DFT results

When Ir6ZnZr5 [Immm] is calculated with DFT (r2SCAN), the Zr 4d orbital occupancy per atom is 3.0, the EF-referenced center of mass of the occupied Zr 4d partial DOS is -3.34 eV, the Ir 5d orbital occupancy per atom is 8.0, the EF-referenced center of mass of the occupied Ir 5d partial DOS is -3.29 eV, the Zn 3d orbital occupancy per atom is 10 and the EF-referenced center of mass of the occupied Zn 3d partial DOS is -7.36 eV. We ran DFT (r2SCAN) on AgBa2GeSi2 [Fmmm] and found that its plasma frequency is 1.04 eV, its rms Fermi velocity ⟨v_F²⟩^(1/2) is 2.61 ×10⁵ m/s, its electrical resistivity times electron MFP is 135 ×10⁻¹⁶ Ω m², its ωp,min is 0.69 eV, its largest principal value of ωp is 1.42 eV and its resistivity–mean free path product along the best axis is 82.5 ×10⁻¹⁶ Ω m². We ran DFT (r2SCAN) on FeY2Zn [P4/mmm] and found that its saturation magnetization is 0.23 T and its spin polarisation at the Fermi level is -41 %. When SrZnSn3 [I4mm] is calculated with DFT (r2SCAN), the calculated band gap with SOC is 0.00 eV. We ran DFT (r2SCAN) on Ni5S4 [I-42m] and found that its optical reflectivity R at 450 nm is 47 %, its optical reflectivity R at 550 nm is 55 %, its optical reflectivity R at 633 nm is 57 % and its optical reflectivity R at 650 nm is 59 %. We ran DFT (r2SCAN) on AlLaNiZn [R3m] and found that its incompressibility is 76 GPa. We ran r2SCAN+U on Ba2FeInO6 [P4/mmm] and found that its Vzz(In) is 17.1 ×10²¹ V/m², its EFG asymmetry (In) is 0.00, its unsigned quadrupole coupling constant (QCC) of In is 319 MHz and its highest-frequency In NQR line is 53.2 MHz. We ran r2SCAN+rVV10 on Cd2PaSe6Tl3 [C2/m] and found that its Vzz(Cd) is -1.14 ×10²¹ V/m², its EFG asymmetry (Cd) is 0.12, its Vzz(Pa) is -6.71 ×10²¹ V/m² and its EFG asymmetry (Pa) is 0.27. When GePdSrZn2 [Imm2] is calculated with DFT (r2SCAN), the absorption cross section per unit volume of a small sphere in water from 400 to 700 nm is 22 μm²/μm³ and the absorption cross section per unit volume of a small sphere in water from 700 to 1350 nm is 6.0 μm²/μm³. We ran hybrid DFT (HSE06) on Ag4CaCl6 [Cm] and found that its calculated Eg is 3.17 eV. When Au2CdI4 [I-4] is calculated with r2SCAN+rVV10, the me* in the ab plane is 0.19 m_0 and the electron effective mass along c is 0.20 m_0. We ran DFT (r2SCAN) on AgNbF6 [P-31c] and found that its C11 is 12.9 GPa, its C12 is 5.3 GPa, its C13 is 9.6 GPa, its C33 is 20.5 GPa, its C44 is 10.5 GPa and its C15 is -4.2 GPa.